1. Ba3FeO4F (space group I4/mcm, No. 140): r²SCAN largest spin moment on one atom 3.910 μB